| Formula | Theory | Result |
|---|---|---|
| Σ5(210) grain boundary of Co doped interstitially with S at site 1 | r2SCAN (our DFT code, mesh ang: 32, transmission mesh ang: 130) | specific resistance 1.322 fΩ m² |
| oxygen adlayer on an Al(111) slab strained by -4.5% | PET-MAD (a learned potential) | O adsorption energy at 1/4 ML -5.35 eV; O adsorption energy from 1/4 to 1/2 ML -5.36 eV; O adsorption energy from 1/2 to 1 ML -5.56 eV; upright O vibration at 1/4 ML 443 cm⁻¹ |
| Σ11(113) grain boundary in copper, modeled in a 3-fold cell with carbon in interstice 1 and host atoms replaced by carbon at the large-volume site and sulfur at the small-volume site | r2SCAN (VASP, on a learned potential's structure, coarse mesh) | segregation energy per defect -0.68 eV |
| a Σ27(552) grain boundary in W, second form, with F for its roomy atom and H for its tight atom | HSE06 (our DFT code, on a learned potential's structure, mesh ang: 12) | segregation energy per defect -0.91 eV |
| chemisorbed oxygen on two monolayers of Co on Ni(111) at -2% strain | RPA (GPAW) | O adsorption energy at 1/4 ML -2.52 eV; O adsorption energy from 1/4 to 1/2 ML -1.22 eV |
| C for Ge in the film (site 11, with 6 Ti and 2 Si as neighbours) at a contact of amorphous Ti0.50(Si,Ge)0.50 on Si0.5Ge0.5, sample 10 | a tunnelling model on HSE06 + SOC | log10 of the contact resistivity in Ω cm² -9.03 |
| W Σ3(111) with S_W at the tight GB site (2× cell) | PET-MAD (a learned potential) | segregation energy per defect -2.56 eV; excess volume 0.533 Å |
| a (10-12) grain boundary in Ru with its roomy atom taken out | r2SCAN (our DFT code, on a learned potential's structure, mesh ang: 32) | segregation energy per defect -0.416 eV; boundary energy 3.305 J/m² |
| phosphorus jump along the Si⁰-Si¹⁺-O linkage (entry 26, Si-Si = 2.33 Å, Si-O-Si = 137°) in model G of a thick Si(001)-SiO2 interface | HSE06 | energy change in the hop -0.910 eV |
| Σ5(210) grain boundary in molybdenum with oxygen replacing the host atom at the small-volume site | r²SCAN | segregation energy per defect -3.07 eV; boundary energy 0.0300 J/m²; excess volume 0.552 Å |
| oxygen on a monolayer of Pt on Ir(111), after 30 L of O2 at 400 K | kinetic Monte Carlo on BEEF-vdW (VASP) | oxygen coverage 0.00 ML |
| O adsorbed on monolayer Pd on Rh(111) | r2SCAN (our DFT code, four layers) | O adsorption energy at 1/4 ML -1.13 eV; change in work function at 1/4 ML 0.84 eV |